Fe5GaAl2 (I4/mmm) was studied in DFT (r2SCAN), where its CIE 1976 lightness equals 76, its a* equals -1, its yellowness (b*) equals 3 and its CIELAB chroma equals 3.

Within DFT (r2SCAN), cubic VWMoRu (F-43m, cubic) is found to have a CIE 1976 lightness of 83, an a* of -1, a yellowness (b*) of -1 and a CIELAB chroma of 1.

monoclinic KHg<sub>2</sub>F<sub>6</sub> (C2/m, monoclinic) was studied in r2SCAN+rVV10, where its CIE 1976 lightness equals 44, its a* equals 12, its yellowness (b*) equals 21 and its CIELAB chroma equals 24.

Within DFT (r2SCAN), Pd8In2Al (Immm) is found to have a CIE 1976 lightness of 82, an a* of 1, a yellowness (b*) of 5 and a CIELAB chroma of 5.

Within DFT (r2SCAN), tetragonal Ca<sub>2</sub>Pt<sub>4</sub>CuP<sub>3</sub> (P-4m2, tetragonal) is found to have a CIE 1976 lightness of 73, an a* of 0.00, a yellowness (b*) of 1 and a CIELAB chroma of 1.

Within DFT (r2SCAN), monoclinic Ni<sub>2</sub>RuIr (Cm, monoclinic) is found to have a CIE 1976 lightness of 90, an a* of 0.00, a yellowness (b*) of 3 and a CIELAB chroma of 3.

orthorhombic La<sub>2</sub>Ge<sub>2</sub>Bi (Cmmm, orthorhombic) was studied in r2SCAN+rVV10, where its CIE 1976 lightness equals 77, its a* equals 0.00, its yellowness (b*) equals 2 and its CIELAB chroma equals 2.

Within DFT (r2SCAN), rhombohedral Sr<sub>2</sub>RhPdAl<sub>6</sub> (R-3m, rhombohedral) is found to have a CIE 1976 lightness of 78, an a* of -3, a yellowness (b*) of 1 and a CIELAB chroma of 3.

Within DFT (r2SCAN), rhombohedral Sc<sub>2</sub>RhZn<sub>16</sub> (R3m, rhombohedral) is found to have a CIE 1976 lightness of 79, an a* of 2, a yellowness (b*) of 0.00 and a CIELAB chroma of 2.

LaMg6Sn6 (Immm) was studied in DFT (r2SCAN), where its CIE 1976 lightness equals 84, its a* equals 0.00, its yellowness (b*) equals 0.00 and its CIELAB chroma equals 0.00.

Within DFT (r2SCAN), Mg2AuGe (P4/mmm) is found to have a CIE 1976 lightness of 92, an a* of -2, a yellowness (b*) of 17 and a CIELAB chroma of 17.

tetragonal TiNb<sub>4</sub>Ir<sub>5</sub> (P4/mmm, tetragonal) was studied in DFT (r2SCAN), where its CIE 1976 lightness equals 80, its a* equals -2, its yellowness (b*) equals -4 and its CIELAB chroma equals 4.

tetragonal Sr<sub>2</sub>Cu<sub>3</sub>AuAs<sub>4</sub> (P-4m2, tetragonal) was studied in DFT (r2SCAN), where its CIE 1976 lightness equals 67, its a* equals -3, its yellowness (b*) equals -2 and its CIELAB chroma equals 4.

Within DFT (r2SCAN), Ru2ZnSi2 (P4/mbm) is found to have a CIE 1976 lightness of 71, an a* of 2, a yellowness (b*) of 1 and a CIELAB chroma of 3.

LaIrCuGa2 (P4/nmm) was studied in DFT (r2SCAN), where its CIE 1976 lightness equals 78, its a* equals 0.00, its yellowness (b*) equals 1 and its CIELAB chroma equals 1.

B19 AuCd was studied in DFT (r2SCAN), where its CIE 1976 lightness equals 92, its a* equals -2, its yellowness (b*) equals -1 and its CIELAB chroma equals 2.

Within DFT (r2SCAN), hexagonal Hf<sub>6</sub>BSb<sub>2</sub> (P-62m, hexagonal) is found to have a CIE 1976 lightness of 78, an a* of -1, a yellowness (b*) of 7 and a CIELAB chroma of 7.

IrPd2Zn5 (I4/mmm) was studied in DFT (r2SCAN), where its CIE 1976 lightness equals 81, its a* equals 0.00, its yellowness (b*) equals 12 and its CIELAB chroma equals 12.

Within DFT (r2SCAN), orthorhombic Mg<sub>2</sub>Pd<sub>3</sub>Au (Cmmm, orthorhombic) is found to have a CIE 1976 lightness of 80, an a* of 2, a yellowness (b*) of 3 and a CIELAB chroma of 4.

Within r2SCAN+rVV10, tetragonal BiThTe (P4/nmm, tetragonal) is found to have a CIE 1976 lightness of 68, an a* of -2, a yellowness (b*) of -7 and a CIELAB chroma of 8.

Within DFT (r2SCAN), cubic Laves phase ZrZn<sub>2</sub> is found to have a CIE 1976 lightness of 78, an a* of 2, a yellowness (b*) of 10 and a CIELAB chroma of 10.

Within DFT (r2SCAN), rhombohedral Y<sub>4</sub>Zn<sub>3</sub>Sn (R-3m, rhombohedral) is found to have a CIE 1976 lightness of 78, an a* of 2, a yellowness (b*) of 2 and a CIELAB chroma of 3.

trigonal SrMgCu<sub>2</sub>Zn<sub>2</sub> (P-3m1, trigonal) was studied in DFT (r2SCAN), where its CIE 1976 lightness equals 86, its a* equals 9, its yellowness (b*) equals 12 and its CIELAB chroma equals 15.

Within DFT (r2SCAN), Ti2TaV2B6 (Cmmm) is found to have a CIE 1976 lightness of 76, an a* of 0.00, a yellowness (b*) of 3 and a CIELAB chroma of 3.